Calculated properties

- α-cristobalite SiO₂(101) surface with 4.9 NH₂ groups per nm², etch step (*O)3Si(NH2) + HF(g) + HF(g) → (*O)3SiF + HF(g) + NH3(g) (HF replacing NH2, with a second HF as the proton's relay), simulation cell of 1.63 nm²: transition-state theory on HSE06-D3(BJ)//r²SCAN+rVV10 with a ωB97M-V cluster correction (remark: r2SCAN+rVV10 missed its lab check on barriers; the products lie above the transition state; the surface is metastable, as it has a lower form) base-10 logarithm of the first-order rate constant in s⁻¹ for reaction of the adsorbed reactant at 25 °C 2.0, base-10 logarithm of the first-order rate constant in s⁻¹ for reaction of the adsorbed reactant at 250 °C 6.8, base-10 logarithm of the first-order rate constant in s⁻¹ for reaction of the adsorbed reactant at 600 °C 9.5